{"formula": "reaction chd* → cyclo[CH2CHCHCHCHCH]* + H* on Ru(0001) precovered with 1.3 cod per nm²", "case": "1.59 nm² cell, chd: 1,3-cyclohexadiene, cod: 1,5-cyclooctadiene", "xc": "harmonic transition-state theory on r²SCAN+rVV10//rev-vdW-DF2", "remark": "the same calculation in rev-vdW-DF2 missed its lab check on clean surfaces' barriers; any barrier to entering the layer is left out; may be too fast, as any rise to the separated fragments isn't counted", "log10 of the unblocked reaction probability per gas-surface encounter at 300 °C (no blocking by the layer)": 0.0}
{"formula": "reaction Mo((CH3)3CN)2(N(CH3)2)2* → Mo((CH3)3CN)(N(CH3)2)2* + (CH3)3CN* on Mo(321) precovered with 3.0 N(CH3)2 per nm²", "case": "surface cell area 1.67 nm²", "xc": "harmonic transition-state theory on rev-vdW-DF2", "remark": "this method missed its lab check on clean surfaces' barriers; the saddle has no imaginary mode on a rigid slab; any barrier to entering the layer is left out; may be too fast, as any rise to the separated fragments isn't counted", "log10 of the unblocked reaction probability per gas-surface encounter at 300 °C (no blocking by the layer)": -20.6}
{"formula": "scission of surface-bound RhH(CO)4 into surface-bound RhH(CO)3 and CO on Rh(111) predosed with H to 9.9 atoms/nm²", "case": "surface cell area 1.01 nm²", "xc": "harmonic transition-state theory on RPBE//rev-vdW-DF2", "remark": "may be too fast, as any rise to the separated fragments isn't counted", "log10 of the unblocked reaction probability per gas-surface encounter at 300 °C (no blocking by the layer)": 0.0}
{"formula": "Ir(CH2CHCH2)(CO)3(a) → Ir(CO)3(a) + CH2CHCH2(a) on Ir(111) precovered with 5.6 × 10¹⁴ NH/cm²", "case": "surface cell area 1.61 nm²", "xc": "harmonic transition-state theory on r²SCAN+rVV10//rev-vdW-DF2", "remark": "the same calculation in rev-vdW-DF2 missed its lab check on clean surfaces' barriers; the layer has a lower arrangement that the search missed; the barrier may be far too high, as the path may not begin at the reactant's lowest pose; the layer rearranges into a higher form than its reference, and a lower one may exist; the search may have missed a lower arrangement of the layer; the barrier may be far too high, as the top wasn't joined to the reactant; no saddle, as the path falls straight to the products; may be too fast, as any rise to the separated fragments isn't counted", "log10 of the unblocked reaction probability per gas-surface encounter at 300 °C (no blocking by the layer)": 0.0}
{"formula": "elementary step SiHCl3* → SiHCl2* + Cl* on the Cl-precovered (8.7 per nm²) Si-terminated NiSi2(111) surface", "case": "surface cell area 1.15 nm²", "xc": "harmonic transition-state theory on r²SCAN+rVV10//rev-vdW-DF2", "remark": "the same calculation in rev-vdW-DF2 missed its lab check on clean surfaces' barriers; the barrier may be too high, as the path starts above the reactants' lowest state; the surface itself rearranges; the layer rearranges into a higher form than its reference, and a lower one may exist", "log10 of the unblocked reaction probability per gas-surface encounter at 300 °C (no blocking by the layer)": -29.5}
{"formula": "surface reaction MoOCl4_ad → MoOCl3_ad + Cl_ad on Si-terminated Mo3Si(110) in the presence of 14.8 coadsorbed O per nm²", "case": "surface cell area 1.35 nm²", "xc": "harmonic transition-state theory on rev-vdW-DF2", "remark": "this method missed its lab check on clean surfaces' barriers; the layer has a lower arrangement that the search missed; the surface itself rearranges; the layer rearranges into a higher form than its reference, and a lower one may exist; any barrier to entering the layer is left out; may be too fast, as any rise to the separated fragments isn't counted", "log10 of the unblocked reaction probability per gas-surface encounter at 300 °C (no blocking by the layer)": -6.3}
{"formula": "surface reaction SiHCl3_ad → SiCl3_ad + H_ad on Si-terminated TaSi2(10-12) in the presence of 17.7 coadsorbed Ta per nm²", "case": "surface cell area 1.53 nm²", "xc": "harmonic transition-state theory on RPBE//rev-vdW-DF2", "remark": "the layer has a lower arrangement that the search missed; the surface itself rearranges; the path may rise further; only an estimate, as no saddle converged; may be too fast, as any rise to the separated fragments isn't counted", "log10 of the probability of reaction per surface impingement from the gas at 300 °C": -8.3}